{"formula": "ZrF4", "sg": "Ccce", "xc": "SevenNet-0+D3(BJ) (machine-learned potential)", "energy of formation [eV/atom]": -3.57, "measured": "ZrF4 (C2/c): formation enthalpy = -3.86 eV/atom (single crystal, 298 K)"}
{"formula": "AlBSb2", "sg": "P-6m2", "xc": "PBE+D3(BJ)", "energy of formation [eV/atom]": 1.05}
{"formula": "Cu2HgSiO4", "sg": "P-3m1", "xc": "r2SCAN", "remark": "doubtful: it includes the strain energy of another functional's geometry", "energy of formation [eV/atom]": -0.62}
{"formula": "sodium thioantimonate (Na3SbS4)", "sg": "I-43m", "xc": "r2SCAN", "energy of formation [eV/atom]": -0.95}
{"formula": "monoclinic Nb6C5", "sg": "C2/m", "xc": "LAK", "remark": "doubtful: it includes the strain energy of another functional's geometry", "energy of formation [eV/atom]": -0.68}
{"formula": "Cu3Bi2PS6", "sg": "P-3m1", "xc": "SevenNet-l3i5 (machine-learned potential)", "energy of formation [eV/atom]": -0.03}
{"formula": "Pb2ZrTiO6", "sg": "P4/mmm", "xc": "r2SCAN", "remark": "doubtful: it includes the strain energy of another functional's geometry", "energy of formation [eV/atom]": -2.63}
{"formula": "PbCdSb4O12", "sg": "P-31m", "xc": "SevenNet-l3i5 (machine-learned potential)", "energy of formation [eV/atom]": -1.41}
{"formula": "BaSnCO", "sg": "P3m1", "xc": "PW91", "energy of formation [eV/atom]": -0.68}
{"formula": "Mo2Se3Te", "case": "sheet", "xc": "rSCAN", "remark": "doubtful: it includes the strain energy of another functional's geometry", "energy of formation [eV/atom]": -0.63}
{"formula": "Au3Al2GaSe6", "sg": "Cm", "xc": "PBE", "remark": "doubtful: it includes the strain energy of another functional's geometry", "energy of formation [eV/atom]": -0.32}
{"formula": "BiSbSe3", "case": "sheet", "xc": "PBE+D3(BJ)", "energy of formation [eV/atom]": -0.29}
{"formula": "ordered Ga0.5Al0.5N", "sg": "P3m1", "case": "P3m1 order with 17% unlike pairs", "xc": "PBE", "remark": "doubtful: it includes the strain energy of another functional's geometry", "energy of formation [eV/atom]": -0.84}
{"formula": "Fe5Co2Pd2Ni", "sg": "Amm2", "xc": "MACE-MPA-0 (machine-learned potential)", "energy of formation [eV/atom]": 0.03}
{"formula": "Pb3Se2Te", "sg": "C2/m", "case": "C2/m order", "xc": "LDA", "remark": "doubtful: it includes the strain energy of another functional's geometry", "energy of formation [eV/atom]": -0.44}
{"formula": "TaVRe", "sg": "Imma", "xc": "PET-OMAD-S (machine-learned potential)", "energy of formation [eV/atom]": -0.29}